Formula; Case; Functional; Result
gaseous SbH2(NCO); name: dihydrido(isocyanato)antimony; ωB97X-D3(BJ); "zero-point energy correction 0.743 eV; lowest harmonic vibrational frequency 42 cm-1; largest harmonic wavenumber 2336 cm-1"
gaseous CHCl3⁻; doublet, in loosely held pieces, anion of: trichloromethane; ωB97X-D3(BJ); "zero-point energy correction 0.442 eV; lowest harmonic vibrational frequency 48 cm-1; largest harmonic wavenumber 2935 cm-1"
gaseous AsO2(OH); name: hydroxodioxoarsenic; ωB97X-D3(BJ); "zero-point energy correction 0.563 eV; lowest harmonic vibrational frequency 267 cm-1; largest harmonic wavenumber 3812 cm-1"
gaseous PtCl2⁺; quartet, cation of: platinum dichloride; ωB97X-D3(BJ); zero-point energy correction 0.068 eV